First-principles data

compound & symmetry & case & functional & remark & energy of substitution [eV] \\
\hline
BaAuO$_2$ (barium gold oxide) & #194 & S$_{O}$, on 1 of 16 sublattice sites & LDA & doubtful: it includes the strain energy of another functional's geometry & 1.94 \\
ordered Cd$_{0.25}$Zn$_{0.75}$Se & #38 & Te$_{Se}$ (next to 2 Cd and 2 Zn), on 1 of 16 sublattice sites & MACE-MPA-0 (machine-learned potential) & - & 0.76 \\
Ti$_5$CuSb$_2$ (titanium copper antimonide) & #15 & Fe$_{Cu}$, on 1 of 4 sublattice sites & r2SCAN & - & 0.41 \\
α-stannous oxide & #129 & Y$_{Sn}$, on 1 of 16 sublattice sites & r2SCAN & doubtful: it includes the strain energy of another functional's geometry & -3.40 \\
CaZrSi$_2$O$_7$ & #5 & Ge$_{Si}$, on 1 of 6 sublattice sites & HSE06 & - & 3.68 \\
Ca$_2$PtPd intermetallic & #123 & Ag$_{Pd}$, on 1 of 8 sublattice sites & PBEsol & - & 0.47 \\
fergusonite lutetium niobate & - & Se$_{O}$ (3-fold site), on 1 of 16 sublattice sites & SCAN+rVV10 & doubtful: it includes the strain energy of another functional's geometry & 6.01 \\
Ga$_6$P$_2$As$_3$Sb & #25 & Cd$_{Ga}$ (site 1 of 4), on 1 of 12 sublattice sites & r2SCAN+SOC & doubtful & 1.07 \\
Al$_4$Zr$_2$C$_5$ (aluminum zirconium carbide) & #166 & As$_{Al}$ (site 2 of 2), on 1 of 12 sublattice sites & r2SCAN & - & 2.17 \\
Li2GeZrSe4 & No. 10 & Sb_Se (next to 1 Ge, 3 Li and 2 Zr), 1/16 substitution & HSE06 & doubtful: it includes the strain energy of another functional's geometry & 2.56 \\
hafnium triselenide & #11 & Y$_{Hf}$, on 1 of 8 sublattice sites & MACE-MPA-0+D3(BJ) (machine-learned potential) & - & -0.44 \\
wurtzite gallium(III) arsenide & #186 & Te$_{Ga}$, on 1 of 18 sublattice sites & r2SCAN+D3(BJ) & doubtful: it includes the strain energy of another functional's geometry & 3.52 \\
ordered CaIr$_2$Ga$_{1.5}$Al$_{0.5}$ & #115 & In$_{Ga}$ (4-fold site), on 1 of 12 sublattice sites & r2SCAN+SOC & doubtful: it includes the strain energy of another functional's geometry & 0.80 \\
Pt$_2$Te$_3$ (platinum telluride) & #166 & Cd$_{Pt}$ (next to 3 Pt and 3 Te), on 1 of 16 sublattice sites & mBEEF & doubtful: it includes the strain energy of another functional's geometry & 1.49 \\
Ti$_4$GaC$_2$S & #187 & Hg$_{Ga}$, on 1 of 4 sublattice sites & PBEsol & - & 0.70 \\
MgY$_4$Ga$_3$ intermetallic & #123 & Cd$_{Mg}$, on 1 of 4 sublattice sites & OFR2 & doubtful: it includes the strain energy of another functional's geometry & -0.53 \\